Calculated properties

[harmonic transition-state theory on r2SCAN+rVV10//rev-vdW-DF2] reaction Rh(chd)* → Rh* + chd* on Rh(211), chd: 1,3-cyclohexadiene (remark: the same calculation in rev-vdW-DF2 missed its lab check on barriers; the slab's lower magnetic state isn't used): log10 of the forward rate constant in s⁻¹ (200 °C) = 5.2, log10 of the forward rate constant in s⁻¹ (300 °C) = 6.4, log10 of the forward rate constant in s⁻¹ (400 °C) = 7.3, log10 of the backward rate constant in s⁻¹ (300 °C, per site at unit coverages) = 6.2
[harmonic transition-state theory on rev-vdW-DF2] H2* → 2 H* step over Ru(0001) with ethylcyclopentadienyl (EtCp) preadsorbed at 1.3 ligands/nm², 1.59 nm² surface supercell (remark: this method missed its lab check on clean surfaces' barriers; an adsorbed state may be short-lived): log10 of the forward rate constant in s⁻¹ (200 °C) = 13.0, log10 of the forward rate constant in s⁻¹ (300 °C) = 13.1, log10 of the forward rate constant in s⁻¹ (400 °C) = 13.1
[harmonic transition-state theory on rev-vdW-DF2] dissociation of adsorbed AlHCl into AlH* and Cl* on Al-terminated RuAl(100) (remark: this method missed its lab check on barriers): log10 of the forward rate constant in s⁻¹ (200 °C) = 7.8, log10 of the forward rate constant in s⁻¹ (300 °C) = 8.6, log10 of the forward rate constant in s⁻¹ (400 °C) = 9.2, log10 of the backward rate constant in s⁻¹ (300 °C, per site at unit coverages) = 9.4
[harmonic transition-state theory on optB88-vdW//rev-vdW-DF2] decomposition of surface-bound CH3C(CH2)CH3 to surface-bound CH3C(CH2)CH2 and hydrogen adatom on Mo(110) (remark: the same calculation in rev-vdW-DF2 missed its lab check on barriers): log10 of the forward rate constant in s⁻¹ (200 °C) = 9.0, log10 of the forward rate constant in s⁻¹ (300 °C) = 9.7, log10 of the forward rate constant in s⁻¹ (400 °C) = 10.2, log10 of the backward rate constant in s⁻¹ (300 °C, per site at unit coverages) = 2.1, log10 of the reaction probability per collision from the gas (300 °C) = 0.0
[harmonic transition-state theory on rev-vdW-DF2] reaction N2H4* + CH3O* → CH3OH* + NH2NH* on N-terminated ε-TaN(10-11) (remark: this method missed its lab check on barriers): log10 of the forward rate constant in s⁻¹ (200 °C, per site at unit coverages) = 2.4, log10 of the forward rate constant in s⁻¹ (300 °C, per site at unit coverages) = 4.3, log10 of the forward rate constant in s⁻¹ (400 °C, per site at unit coverages) = 5.5, log10 of the backward rate constant in s⁻¹ (300 °C, per site at unit coverages) = 6.5
[harmonic transition-state theory on rev-vdW-DF2] CH3C(C)CCH2* → CH3CC* + CH2C* on Ru/Si-terminated RuSi(110) with the CsCl structure (remark: this method missed its lab check on barriers): log10 of the forward rate constant in s⁻¹ (200 °C) = 2.4, log10 of the forward rate constant in s⁻¹ (300 °C) = 4.4, log10 of the forward rate constant in s⁻¹ (400 °C) = 5.9, log10 of the backward rate constant in s⁻¹ (300 °C, per site at unit coverages) = 7.2
[harmonic transition-state theory on RPBE//rev-vdW-DF2] reaction MoF* → Mo* + F* on Si-terminated tetragonal MoSi2(112) precovered with 12.1 F per nm², 1.24 nm² surface supercell (remark: the surface itself rearranges; the barrier may be too high, as the path starts above the reactants' lowest state; the layer rearranges into a higher form than its reference, and a lower one may exist; may include a further rebuilding of the surface; may be too fast, as any rise to the separated fragments isn't counted): log10 of the forward rate constant in s⁻¹ (200 °C) = -22.5, log10 of the forward rate constant in s⁻¹ (300 °C) = -16.4, log10 of the forward rate constant in s⁻¹ (400 °C) = -12.2
[harmonic transition-state theory on RPBE//rev-vdW-DF2] decomposition of surface-bound CH3N(CH2)NH2 to surface-bound CH3N(CH)NH2 and hydrogen adatom on Co(0001): log10 of the forward rate constant in s⁻¹ (200 °C) = 8.1, log10 of the forward rate constant in s⁻¹ (300 °C) = 9.0, log10 of the forward rate constant in s⁻¹ (400 °C) = 9.7, log10 of the backward rate constant in s⁻¹ (300 °C, per site at unit coverages) = 7.8
[harmonic transition-state theory on RPBE//rev-vdW-DF2] reaction chd* → cyclo[CH2CHCHCHCHCH]* + H* on Si-terminated TiSi(210) (axes b < c < a), chd: 1,3-cyclohexadiene (remark: the reactant is unbound in this method, so this means little): log10 of the forward rate constant in s⁻¹ (200 °C) = 5.9, log10 of the forward rate constant in s⁻¹ (300 °C) = 7.0, log10 of the forward rate constant in s⁻¹ (400 °C) = 7.9
[harmonic transition-state theory on optB88-vdW//rev-vdW-DF2] reaction CHCHCCHO* + O* → CHCHCCO* + OH* on the Ir(111) surface (remark: the same calculation in rev-vdW-DF2 missed its lab check on barriers): log10 of the forward rate constant in s⁻¹ (200 °C, per site at unit coverages) = -6.4, log10 of the forward rate constant in s⁻¹ (300 °C, per site at unit coverages) = -2.9, log10 of the forward rate constant in s⁻¹ (400 °C, per site at unit coverages) = -0.5, log10 of the backward rate constant in s⁻¹ (300 °C, per site at unit coverages) = -2.2
[harmonic transition-state theory on optB88-vdW//rev-vdW-DF2] the reaction Al(CH3)3I* + Cu* → Al(CH3)2I* + Cu(CH3)* on Al-terminated θ-CuAl2(001) (remark: the same calculation in rev-vdW-DF2 missed its lab check on barriers; the surface itself rearranges; only an estimate, as no saddle converged): log10 of the forward rate constant in s⁻¹ (200 °C, per site at unit coverages) = 3.0, log10 of the forward rate constant in s⁻¹ (300 °C, per site at unit coverages) = 4.8, log10 of the forward rate constant in s⁻¹ (400 °C, per site at unit coverages) = 6.1
[harmonic transition-state theory on RPBE//rev-vdW-DF2] Al(CH3)3Cl + RhCl2 → Al(CH3)2Cl + Rh(CH3)Cl2 reaction with all species adsorbed on Al/Rh-terminated RhAl(110) (remark: a pose with a barely broken bond is lower; the saddle is only one stage's, and another may be higher; DFT didn't follow the whole path): log10 of the forward rate constant in s⁻¹ (200 °C, per site at unit coverages) = 9.6, log10 of the forward rate constant in s⁻¹ (300 °C, per site at unit coverages) = 10.4, log10 of the forward rate constant in s⁻¹ (400 °C, per site at unit coverages) = 10.9
[harmonic transition-state theory on RPBE//rev-vdW-DF2] *CH3CH(CH2)NC(CH3)NCH(CH3)CH3 → *CH3CH(CH3)NC(CH3)NC(CH2)CH3 + *H on the Co/Si-terminated CoSi(100) facet (remark: the barrier may be too low, as DFT didn't follow the whole path): log10 of the forward rate constant in s⁻¹ (200 °C) = 4.1, log10 of the forward rate constant in s⁻¹ (300 °C) = 5.7, log10 of the forward rate constant in s⁻¹ (400 °C) = 6.8, log10 of the backward rate constant in s⁻¹ (300 °C, per site at unit coverages) = 5.0
[harmonic transition-state theory on optB88-vdW//rev-vdW-DF2] reaction Al(CH2CHCH2)(N(CH3)2)* → Al(N(CH3)2)* + CH2CHCH2* on Al/Ni-terminated NiAl(110) (remark: the same calculation in rev-vdW-DF2 missed its lab check on barriers): log10 of the forward rate constant in s⁻¹ (200 °C) = 2.5, log10 of the forward rate constant in s⁻¹ (300 °C) = 4.4, log10 of the forward rate constant in s⁻¹ (400 °C) = 5.7, log10 of the backward rate constant in s⁻¹ (300 °C, per site at unit coverages) = 9.5
[harmonic transition-state theory on rev-vdW-DF2] dissociation of adsorbed SiHBr into SiH* and Br* on Si-terminated Mo3Si(110) (remark: this method missed its lab check on barriers): log10 of the forward rate constant in s⁻¹ (200 °C) = 10.6, log10 of the forward rate constant in s⁻¹ (300 °C) = 11.1, log10 of the forward rate constant in s⁻¹ (400 °C) = 11.4, log10 of the backward rate constant in s⁻¹ (300 °C, per site at unit coverages) = 10.0
[harmonic transition-state theory on RPBE//rev-vdW-DF2] the reaction CH3CHCH3* → CH3CCH3* + H* on Si-terminated C54-TiSi2(111): log10 of the forward rate constant in s⁻¹ (200 °C) = 3.0, log10 of the forward rate constant in s⁻¹ (300 °C) = 4.7, log10 of the forward rate constant in s⁻¹ (400 °C) = 5.9, log10 of the backward rate constant in s⁻¹ (300 °C, per site at unit coverages) = 10.9